Relaxed structures from a DFT study of Cu on Ga's site at the threading edge (a-type) dislocation in GaN (P63mc)

They can include metastable forms and reference structures, such as a clean host or a free molecule. Learned potentials proposed many of the starting structures, and made any amorphous part.

The defect in the dipole's cell (CuGa339N340, charge +2), relaxed in r2SCAN:
680
Lattice="27.1054 0 -0.0001 1.511 27.6512 -0.0001 0 0 10.3674" pbc="T T T"
Ga 26.246 1.749 0
Ga 2.556 1.929 -0.001
Ga 5.995 2.108 -0.001
Ga 4.132 4.711 0.009
Ga 7.855 4.732 0.01
Ga 24.171 9.838 0
Ga 27.199 10.041 0.001
Ga 3.006 10.392 0
Ga 22.583 12.544 0.001
Ga 25.591 12.756 0
Ga 1.443 13.063 -0.001
Ga 4.449 13.29 0.001
Ga 7.52 13.312 0.001
Ga 21.038 15.227 0
Ga 24.018 15.448 0.001
Ga 26.977 15.769 0.002
Ga 2.891 15.986 0.002
Ga 9.053 16.029 0
Ga 5.969 16.071 0
Ga 19.648 18.07 0.01
Ga 22.408 18.081 0.001
Ga 16.746 18.421 0.003
Ga 25.318 18.478 0.011
Ga 13.714 18.613 0
Ga 1.26 18.69 0.004
Ga 4.372 18.804 0.001
Ga 7.509 18.824 0
Ga 10.633 18.755 0
Ga 18.871 21.126 0.032
Ga 23.175 21.144 0.018
Ga 15.597 21.292 -0.001
Ga 26.48 21.341 0.002
Ga 2.642 21.492 0
Ga 21.017 23.721 0.013
Ga 17.532 23.904 0.012
Ga 24.533 23.918 0.009
Ga 14.15 24.079 0
Ga 27.941 24.102 0.002
Ga 4.193 24.241 -0.001
Ga 19.34 26.505 0.001
Ga 22.715 26.504 0.002
Ga 15.94 26.666 0.002
Ga 26.134 26.664 0.003
Ga 2.44 26.839 0.001
Ga 12.554 26.838 0
Ga 5.833 26.987 -0.001
N 19.523 7.004 1.95
N 5.207 7.798 1.935
N 6.785 7.812 1.935
N 17.975 9.807 1.941
N 21.08 9.766 1.941
N 24.178 9.845 1.942
N 14.903 9.957 1.943
N 27.216 10.052 1.943
N 11.874 10.151 1.943
N 3.036 10.381 1.926
N 8.941 10.427 1.925
N 5.987 10.659 1.911
N 19.526 12.54 1.932
N 22.582 12.556 1.934
N 16.506 12.705 1.937
N 25.582 12.774 1.939
N 13.511 12.924 1.941
N 1.434 13.073 1.937
N 10.535 13.146 1.936
N 4.436 13.303 1.932
N 7.527 13.325 1.931
N 21.05 15.236 1.917
N 18.058 15.423 1.93
N 24.014 15.47 1.933
N 15.095 15.695 1.94
N 26.964 15.79 1.943
N 12.095 15.889 1.94
N 2.879 15.999 1.94
N 9.061 16.041 1.939
N 5.968 16.078 1.939
N 19.643 18.049 1.89
N 22.45 18.108 1.913
N 16.73 18.452 1.94
N 25.332 18.501 1.947
N 13.707 18.628 1.942
N 1.264 18.701 1.945
N 4.373 18.806 1.945
N 7.511 18.826 1.944
N 10.634 18.763 1.943
N 18.698 21.207 1.917
N 19.521 1.535 1.963
N 16.189 1.593 1.964
N 22.858 1.574 1.964
N 12.814 1.75 1.964
N 26.247 1.718 1.964
N 2.558 1.904 1.967
N 9.419 1.925 1.967
N 5.993 2.084 1.976
N 17.879 4.279 1.957
N 21.166 4.262 1.957
N 24.476 4.331 1.959
N 14.581 4.374 1.959
N 0.733 4.489 1.965
N 11.236 4.539 1.965
N 4.169 4.704 1.978
N 7.814 4.727 1.979
N 22.738 7.023 1.951
N 16.317 7.073 1.951
N 25.964 7.138 1.952
N 13.112 7.216 1.953
N 2.103 7.359 1.95
N 9.881 7.418 1.951
N 23.25 21.121 1.964
N 15.543 21.299 1.951
N 26.507 21.334 1.954
N 12.339 21.447 1.951
N 2.649 21.48 1.953
N 5.89 21.55 1.952
N 9.12 21.537 1.951
N 21.031 23.664 1.988
N 17.519 23.905 1.973
N 24.524 23.872 1.974
N 14.146 24.061 1.96
N 27.937 24.071 1.963
N 4.189 24.217 1.96
N 10.813 24.208 1.959
N 7.506 24.265 1.959
N 19.35 26.473 1.971
N 22.712 26.467 1.972
N 15.939 26.645 1.965
N 26.129 26.624 1.966
N 2.435 26.806 1.964
N 12.555 26.814 1.963
N 5.828 26.962 1.966
N 9.179 26.964 1.966
Ga 17.847 0.685 2.591
Ga 21.191 0.68 2.592
Ga 14.469 0.833 2.592
Ga 24.579 0.817 2.592
Ga 0.883 0.992 2.594
Ga 11.085 1.001 2.593
Ga 4.306 1.162 2.593
Ga 7.681 1.165 2.592
Ga 16.214 3.442 2.59
Ga 19.518 3.383 2.59
Ga 22.83 3.421 2.591
Ga 12.88 3.588 2.592
Ga 26.182 3.556 2.593
Ga 2.478 3.737 2.601
Ga 9.502 3.76 2.6
Ga 5.995 3.954 2.607
Ga 17.905 6.121 2.589
Ga 21.134 6.103 2.589
Ga 14.682 6.217 2.589
Ga 24.375 6.17 2.59
Ga 0.527 6.322 2.593
Ga 11.451 6.376 2.592
Ga 3.798 6.509 2.605
Ga 8.195 6.535 2.606
Ga 19.517 8.84 2.59
Ga 16.397 8.913 2.591
Ga 22.652 8.857 2.592
Ga 25.762 8.971 2.595
Ga 13.322 9.061 2.593
Ga 1.7 9.186 2.601
Ga 10.295 9.254 2.599
Ga 4.607 9.576 2.608
Ga 7.385 9.596 2.607
Ga 17.974 11.636 2.59
Ga 21.058 11.589 2.59
Ga 24.139 11.671 2.593
Ga 14.945 11.801 2.59
Ga 27.154 11.895 2.593
Ga 11.95 12.007 2.59
Ga 3.006 12.21 2.595
Ga 8.978 12.258 2.594
Ga 5.989 12.428 2.598
Ga 19.506 14.348 2.587
Ga 22.586 14.359 2.593
Ga 16.502 14.539 2.587
Ga 25.583 14.602 2.591
Ga 13.532 14.775 2.587
Ga 1.435 14.907 2.592
Ga 10.536 14.982 2.589
Ga 4.445 15.113 2.594
Ga 7.51 15.136 2.593
Ga 21.029 17.009 2.583
Ga 18.087 17.248 2.575
Ga 24.01 17.273 2.593
Ga 15.156 17.544 2.587
Ga 26.924 17.625 2.596
Ga 12.131 17.729 2.588
Ga 2.852 17.824 2.593
Ga 5.951 17.902 2.591
Ga 9.059 17.867 2.59
Ga 22.073 19.805 2.631
Ga 17.065 20.287 2.575
Ga 25.008 20.31 2.59
Ga 13.892 20.459 2.583
Ga 28.187 20.522 2.588
Ga 4.294 20.634 2.588
Ga 10.706 20.594 2.585
Ga 7.505 20.656 2.587
Ga 19.175 22.932 2.598
Ga 22.853 22.95 2.605
Ga 15.778 23.129 2.583
Ga 26.296 23.16 2.592
Ga 2.552 23.311 2.589
Ga 12.442 23.28 2.586
Ga 5.862 23.383 2.588
Ga 9.148 23.371 2.587
Ga 21.026 25.569 2.593
Ga 17.597 25.733 2.593
Ga 24.458 25.725 2.592
Ga 14.209 25.897 2.59
Ga 27.877 25.907 2.592
Ga 10.839 26.049 2.59
Ga 4.163 26.057 2.591
Ga 7.506 26.106 2.59
Cu 19.709 19.799 2.693
N 17.909 6.127 4.542
N 21.129 6.111 4.542
N 14.703 6.218 4.542
N 24.354 6.177 4.542
N 0.456 6.319 4.542
N 11.526 6.367 4.542
N 3.572 6.491 4.528
N 8.428 6.515 4.529
N 19.515 8.837 4.535
N 16.399 8.904 4.534
N 22.648 8.855 4.535
N 13.337 9.044 4.535
N 25.749 8.962 4.535
N 1.67 9.164 4.535
N 10.329 9.227 4.535
N 4.543 9.541 4.511
N 7.452 9.561 4.511
N 17.966 11.625 4.528
N 21.059 11.584 4.529
N 24.148 11.662 4.531
N 14.937 11.784 4.531
N 27.164 11.878 4.533
N 11.942 11.983 4.534
N 3.006 12.196 4.526
N 8.979 12.242 4.525
N 5.99 12.381 4.516
N 19.502 14.336 4.518
N 22.596 14.352 4.523
N 16.497 14.527 4.526
N 25.595 14.591 4.529
N 13.524 14.754 4.532
N 1.443 14.893 4.532
N 10.527 14.966 4.531
N 4.452 15.092 4.528
N 7.502 15.114 4.528
N 21.055 16.993 4.5
N 18.102 17.244 4.511
N 23.999 17.277 4.52
N 15.168 17.526 4.533
N 26.913 17.615 4.538
N 12.133 17.716 4.535
N 2.849 17.813 4.536
N 5.947 17.894 4.535
N 9.054 17.856 4.535
N 17.168 20.265 4.547
N 24.915 20.308 4.548
N 13.925 20.457 4.544
N 28.16 20.525 4.546
N 4.284 20.639 4.544
N 10.713 20.595 4.543
N 7.503 20.66 4.543
N 5.859 23.401 4.55
N 9.147 23.387 4.549
N 17.844 0.705 4.558
N 21.195 0.703 4.559
N 24.583 0.849 4.555
N 14.468 0.855 4.556
N 0.886 1.026 4.557
N 11.083 1.029 4.557
N 4.312 1.2 4.563
N 7.674 1.202 4.563
N 19.518 3.399 4.551
N 22.83 3.442 4.551
N 16.213 3.458 4.551
N 12.883 3.605 4.553
N 26.18 3.58 4.553
N 2.474 3.763 4.563
N 9.507 3.781 4.563
N 5.995 4.024 4.579
N 21.852 19.863 4.557
N 19.219 22.958 4.573
N 22.848 22.957 4.576
N 15.793 23.136 4.555
N 26.284 23.172 4.56
N 2.546 23.331 4.553
N 12.446 23.295 4.551
N 21.031 25.589 4.57
N 17.605 25.749 4.562
N 24.46 25.754 4.559
N 14.209 25.921 4.555
N 27.877 25.937 4.556
N 4.166 26.088 4.556
N 7.504 26.131 4.555
N 10.835 26.076 4.555
N 20.295 19.861 4.653
Ga 4.882 7.72 5.098
Ga 7.115 7.739 5.099
Ga 16.185 1.618 5.182
Ga 19.518 1.559 5.182
Ga 22.858 1.604 5.183
Ga 26.246 1.748 5.183
Ga 12.817 1.77 5.183
Ga 2.555 1.927 5.184
Ga 9.426 1.942 5.184
Ga 5.995 2.11 5.183
Ga 17.879 4.293 5.179
Ga 21.161 4.279 5.18
Ga 24.466 4.349 5.179
Ga 14.589 4.387 5.178
Ga 0.711 4.5 5.178
Ga 11.261 4.544 5.177
Ga 4.124 4.722 5.188
Ga 7.864 4.744 5.188
Ga 19.521 7.008 5.179
Ga 22.721 7.028 5.179
Ga 16.331 7.074 5.178
Ga 25.913 7.139 5.179
Ga 13.165 7.213 5.177
Ga 1.947 7.348 5.185
Ga 10.043 7.405 5.184
Ga 17.972 9.8 5.181
Ga 21.074 9.761 5.182
Ga 24.168 9.838 5.184
Ga 14.91 9.946 5.18
Ga 27.195 10.041 5.184
Ga 11.898 10.138 5.182
Ga 3.009 10.382 5.182
Ga 8.975 10.428 5.181
Ga 5.991 10.591 5.172
Ga 19.518 12.528 5.181
Ga 22.583 12.544 5.185
Ga 16.497 12.692 5.179
Ga 25.591 12.756 5.183
Ga 13.505 12.904 5.179
Ga 1.443 13.062 5.183
Ga 10.532 13.136 5.181
Ga 4.451 13.28 5.184
Ga 7.518 13.302 5.183
Ga 21.041 15.227 5.182
Ga 18.057 15.417 5.175
Ga 24.023 15.446 5.184
Ga 15.087 15.672 5.179
Ga 26.979 15.769 5.185
Ga 12.088 15.873 5.181
Ga 2.893 15.983 5.185
Ga 9.052 16.027 5.183
Ga 5.97 16.068 5.184
Ga 19.664 18.085 5.166
Ga 22.43 18.078 5.189
Ga 16.753 18.428 5.176
Ga 25.327 18.481 5.193
Ga 13.717 18.613 5.181
Ga 1.265 18.69 5.188
Ga 4.375 18.803 5.185
Ga 7.51 18.823 5.183
Ga 10.634 18.754 5.182
Ga 18.886 21.131 5.165
Ga 23.223 21.151 5.194
Ga 15.595 21.295 5.173
Ga 26.491 21.34 5.18
Ga 2.646 21.492 5.182
Ga 9.123 21.544 5.181
Ga 12.352 21.451 5.179
Ga 5.89 21.56 5.182
Ga 21.023 23.719 5.198
Ga 17.529 23.907 5.188
Ga 24.536 23.923 5.193
Ga 14.149 24.08 5.182
Ga 27.943 24.103 5.186
Ga 4.194 24.241 5.183
Ga 10.813 24.226 5.181
Ga 7.507 24.282 5.182
Ga 19.341 26.505 5.185
Ga 22.715 26.504 5.185
Ga 15.939 26.667 5.185
Ga 26.135 26.665 5.185
Ga 2.44 26.838 5.184
Ga 12.554 26.837 5.183
Ga 5.834 26.986 5.182
Ga 9.177 26.986 5.182
N 19.52 1.533 7.147
N 16.189 1.591 7.148
N 22.857 1.574 7.148
N 12.815 1.747 7.148
N 26.249 1.721 7.148
N 17.879 4.278 7.141
N 21.165 4.262 7.141
N 24.475 4.331 7.143
N 14.581 4.373 7.143
N 0.733 4.489 7.147
N 11.237 4.537 7.147
N 19.523 7.004 7.134
N 22.737 7.023 7.135
N 16.317 7.073 7.135
N 25.963 7.138 7.138
N 13.113 7.215 7.138
N 2.104 7.357 7.144
N 9.881 7.415 7.144
N 5.213 7.801 7.15
N 17.975 9.809 7.125
N 21.08 9.768 7.125
N 24.176 9.848 7.127
N 14.903 9.957 7.127
N 27.216 10.051 7.128
N 11.874 10.15 7.128
N 3.036 10.381 7.113
N 8.942 10.427 7.112
N 5.987 10.662 7.09
N 19.527 12.544 7.116
N 22.578 12.563 7.118
N 16.506 12.704 7.12
N 25.582 12.773 7.123
N 13.511 12.923 7.125
N 1.434 13.073 7.122
N 10.535 13.145 7.121
N 4.436 13.304 7.115
N 7.527 13.326 7.114
N 21.04 15.258 7.101
N 18.056 15.423 7.109
N 24.016 15.468 7.117
N 15.093 15.692 7.124
N 26.965 15.788 7.127
N 12.095 15.889 7.123
N 2.879 15.999 7.123
N 9.061 16.041 7.122
N 5.968 16.078 7.123
N 19.596 18.073 7.093
N 22.462 18.104 7.1
N 16.717 18.447 7.119
N 25.34 18.503 7.132
N 13.7 18.629 7.125
N 1.27 18.701 7.129
N 4.375 18.807 7.128
N 7.511 18.826 7.128
N 10.631 18.763 7.126
N 18.655 21.152 7.117
N 23.388 21.165 7.132
N 15.518 21.306 7.128
N 26.547 21.342 7.135
N 12.33 21.449 7.133
N 2.661 21.483 7.136
N 9.119 21.538 7.135
N 5.893 21.551 7.135
N 14.144 24.063 7.144
N 27.944 24.077 7.146
N 4.192 24.219 7.144
N 10.812 24.209 7.143
N 7.506 24.266 7.143
N 15.942 26.638 7.15
N 26.133 26.63 7.15
N 2.438 26.809 7.148
N 12.555 26.814 7.147
N 5.828 26.963 7.15
N 9.179 26.965 7.15
N 2.559 1.906 7.152
N 9.419 1.925 7.152
N 5.993 2.084 7.16
N 4.17 4.707 7.16
N 7.814 4.729 7.16
N 6.779 7.813 7.15
N 21.033 23.646 7.173
N 17.524 23.883 7.153
N 24.539 23.891 7.158
N 19.35 26.466 7.155
N 22.712 26.464 7.156
Ga 19.823 19.839 7.731
Ga 17.847 0.681 7.775
Ga 21.19 0.679 7.775
Ga 14.471 0.829 7.776
Ga 24.581 0.821 7.776
Ga 0.885 0.995 7.777
Ga 11.085 1.002 7.777
Ga 4.306 1.163 7.775
Ga 7.681 1.166 7.775
Ga 16.214 3.44 7.774
Ga 19.518 3.382 7.774
Ga 22.83 3.421 7.774
Ga 12.88 3.587 7.775
Ga 26.184 3.558 7.775
Ga 2.482 3.743 7.779
Ga 9.499 3.765 7.779
Ga 5.995 3.957 7.781
Ga 17.905 6.121 7.773
Ga 21.134 6.103 7.773
Ga 14.682 6.216 7.772
Ga 24.376 6.17 7.773
Ga 0.531 6.322 7.77
Ga 11.448 6.375 7.769
Ga 3.825 6.525 7.771
Ga 8.169 6.551 7.772
Ga 19.517 8.84 7.774
Ga 16.398 8.913 7.775
Ga 22.651 8.858 7.776
Ga 25.761 8.972 7.778
Ga 13.322 9.06 7.776
Ga 1.701 9.184 7.78
Ga 10.293 9.251 7.778
Ga 4.611 9.562 7.762
Ga 7.38 9.581 7.761
Ga 17.975 11.637 7.774
Ga 21.057 11.591 7.775
Ga 24.136 11.675 7.777
Ga 14.945 11.8 7.773
Ga 27.154 11.894 7.776
Ga 11.949 12.006 7.773
Ga 3.007 12.209 7.774
Ga 8.976 12.256 7.773
Ga 5.989 12.426 7.772
Ga 19.505 14.351 7.773
Ga 22.579 14.369 7.776
Ga 16.499 14.535 7.77
Ga 25.584 14.599 7.775
Ga 13.53 14.773 7.771
Ga 1.436 14.906 7.775
Ga 10.535 14.981 7.772
Ga 4.445 15.113 7.776
Ga 7.51 15.136 7.775
Ga 21.03 17.026 7.77
Ga 18.048 17.228 7.771
Ga 24.02 17.269 7.78
Ga 15.141 17.539 7.771
Ga 26.931 17.623 7.779
Ga 12.125 17.728 7.772
Ga 2.855 17.823 7.776
Ga 5.952 17.902 7.774
Ga 9.058 17.867 7.773
Ga 22.216 19.859 7.763
Ga 16.991 20.272 7.773
Ga 25.068 20.319 7.786
Ga 13.874 20.46 7.768
Ga 28.207 20.524 7.774
Ga 4.3 20.635 7.772
Ga 10.701 20.594 7.77
Ga 7.506 20.656 7.771
Ga 19.167 22.934 7.786
Ga 22.882 22.957 7.789
Ga 15.769 23.128 7.771
Ga 26.306 23.165 7.774
Ga 2.556 23.313 7.773
Ga 12.439 23.281 7.77
Ga 5.863 23.384 7.772
Ga 9.147 23.372 7.771
Ga 21.027 25.562 7.777
Ga 17.6 25.724 7.776
Ga 24.464 25.734 7.778
Ga 14.207 25.898 7.775
Ga 27.88 25.911 7.776
Ga 10.839 26.05 7.773
Ga 4.164 26.059 7.774
Ga 7.506 26.107 7.773
N 17.843 0.705 9.742
N 21.195 0.703 9.742
N 24.583 0.849 9.74
N 14.468 0.855 9.739
N 0.887 1.028 9.741
N 11.081 1.031 9.741
N 4.312 1.202 9.746
N 7.674 1.203 9.746
N 19.518 3.4 9.734
N 22.831 3.442 9.735
N 16.212 3.458 9.735
N 12.882 3.606 9.736
N 26.182 3.582 9.737
N 2.48 3.771 9.746
N 9.501 3.789 9.746
N 17.907 6.127 9.726
N 21.13 6.112 9.726
N 14.698 6.218 9.726
N 24.359 6.178 9.726
N 0.468 6.317 9.723
N 11.513 6.365 9.723
N 3.631 6.5 9.717
N 8.366 6.524 9.717
N 19.515 8.837 9.718
N 16.396 8.904 9.718
N 22.649 8.855 9.719
N 13.331 9.043 9.718
N 25.754 8.962 9.718
N 1.681 9.164 9.718
N 10.317 9.227 9.718
N 4.564 9.56 9.688
N 7.432 9.581 9.687
N 17.965 11.624 9.712
N 21.059 11.583 9.713
N 24.149 11.662 9.714
N 14.935 11.783 9.715
N 27.166 11.877 9.717
N 11.939 11.982 9.717
N 3.011 12.197 9.707
N 8.974 12.243 9.707
N 5.989 12.399 9.695
N 19.499 14.335 9.702
N 22.593 14.353 9.704
N 16.495 14.524 9.709
N 25.592 14.592 9.714
N 13.521 14.752 9.716
N 1.443 14.893 9.715
N 10.525 14.966 9.714
N 4.45 15.097 9.711
N 7.502 15.119 9.711
N 21.041 16.991 9.675
N 18.089 17.237 9.694
N 23.986 17.28 9.706
N 15.162 17.523 9.717
N 26.907 17.615 9.722
N 12.13 17.716 9.719
N 2.845 17.815 9.72
N 5.945 17.896 9.719
N 9.054 17.858 9.719
N 20.239 19.844 9.681
N 21.81 19.852 9.706
N 17.162 20.252 9.726
N 24.895 20.309 9.745
N 13.925 20.457 9.729
N 28.153 20.526 9.733
N 4.282 20.64 9.729
N 10.713 20.596 9.727
N 7.502 20.661 9.727
N 19.223 22.947 9.746
N 15.794 23.133 9.739
N 26.282 23.171 9.742
N 2.545 23.33 9.737
N 12.446 23.295 9.735
N 5.858 23.401 9.734
N 9.147 23.388 9.733
N 17.605 25.745 9.743
N 24.459 25.752 9.746
N 14.209 25.921 9.739
N 27.876 25.938 9.741
N 4.166 26.089 9.74
N 7.504 26.132 9.738
N 10.834 26.077 9.739
N 5.995 4.026 9.761
N 22.843 22.954 9.759
N 21.03 25.59 9.752
Ga 16.185 1.618 10.366
Ga 19.518 1.559 10.366
Ga 22.858 1.604 10.366
Ga 12.817 1.77 10.366
Ga 9.425 1.944 10.366
Ga 17.879 4.293 10.363
Ga 21.161 4.279 10.364
Ga 24.466 4.349 10.363
Ga 14.588 4.387 10.362
Ga 0.712 4.498 10.364
Ga 11.26 4.541 10.363
Ga 19.52 7.008 10.363
Ga 22.723 7.028 10.363
Ga 16.328 7.074 10.361
Ga 25.917 7.139 10.362
Ga 13.16 7.212 10.36
Ga 1.947 7.346 10.364
Ga 10.043 7.403 10.364
Ga 4.798 7.806 10.355
Ga 7.199 7.828 10.356
Ga 17.971 9.799 10.364
Ga 21.075 9.76 10.365
Ga 14.907 9.945 10.364
Ga 11.895 10.137 10.366
Ga 8.979 10.439 10.366
Ga 5.991 10.63 10.366
Ga 19.517 12.526 10.366
Ga 16.496 12.69 10.364
Ga 13.503 12.903 10.364
Ga 10.531 13.136 10.365
Ga 18.054 15.412 10.366
Ga 15.085 15.67 10.364
Ga 12.087 15.873 10.365
Ga 9.123 21.545 10.365
Ga 12.353 21.451 10.365
Ga 5.889 21.56 10.366
Ga 10.813 24.226 10.365
Ga 7.507 24.282 10.366
Ga 9.177 26.986 10.366
